With optB88-vdW, we obtain for Li3PdGa2Al3 in P-62m (remark: doubtful) a density of states within about 0.2 eV of the Fermi level of 0.306 states/eV per atom.
With PET-MAD-S 1.6 (machine-learned potential), we obtain for ZrAl6 in Fm-3m a longitudinal speed of sound in a polycrystal of 6.795 km/s, a transverse speed of sound in a polycrystal of 4.003 km/s and an elastic Debye temperature of 498.4 K.
With rVV10, we obtain for C16H22Se8 in No. 2 (remark: doubtful: the gap is so narrow that the bands may be inverted) a mean electron effective mass of 0.80 m_e.
Calculations on Pb2BiNbO6 in No. 12 with PBEsol yield a lowest optical phonon at the zone centre (negative if imaginary) of -66.82 cm⁻¹.
Calculations on Ir3Pt5 in No. 123 with HSE06 yield a theoretical band gap of 0.00 eV.
Calculations on Ag2HfTeO6 in No. 146 with PBEsol yield a mean electron effective mass of 0.30 m_e.
Calculations on Sc2LiAgS4 in No. 46 with PBEsol yield a formation energy of -1.49 eV/atom.
With HSE06, we obtain for TmMn2Sn2 in I4/mmm (remark: doubtful: it relaxed to a cell whose proportions differ from the given one's by over 8%) a volume of 24.9 Å³/atom.
With PBEsol, we obtain for MnFe3CoNi in Amm2 a formation energy of 0.09 eV/atom.
Calculations on CaTeO3 in P21/c with r²SCAN yield a density of 4.657 g/cm³, a mean distance to the nearest neighbour of 1.978 Å, a lattice constant a of 6.509 Å, a lattice constant b of 6.955 Å, a lattice constant c of 8.530 Å and a β of the conventional cell of 127.2 °.
With PBEsol, we obtain for Pb3Mg2S5 in No. 12 (on the lattice of Pb3Cd2S5) a mean electron effective mass of 0.24 m_e.
Calculations on ScPb2TaO6 in No. 124 with optB88-vdW (remark: doubtful: it includes the strain energy of another functional's geometry) yield an energy relative to the I4/m order of 22.62 meV/atom.
With r²SCAN, we obtain for SmSc2O4Cl in P4/mmm a net magnetic moment of 0.62 μB/atom.
With r²SCAN, we obtain for Ge9Si2C in No. 156 a volume of 20.5 Å³/atom.
Calculations on V2MoO8 in No. 1 (P1 order) with PBEsol yield a mean electron effective mass of 0.92 m_e.
Calculations on In3Ga2NSb4 in Imm2 with PET-MAD-S 1.6 (machine-learned potential) yield a formation energy of 0.00 eV/atom.